{"compound": "the aqueous cleavage of the In-As bond of In(OH)2(H2O)-AsH2 (a cluster model of InAs) by acetic acid", "system": "3 further explicit waters, etchant at 1 mol/L, a path on which the metal first binds the new group", "method": "r2SCAN-D4/SMD//B3LYP-D4", "remark": "this method missed its lab check; the change with temperature is unreliable; the metal has fewer neighbors than in many solids, so may react far more easily than its film; the metal may hold too few waters; ωB97M-V's barriers on metals are below measured ones", "log10 of the Eyring rate constant per bond (s⁻¹) at 80 °C and 1 M etchant": 0.0}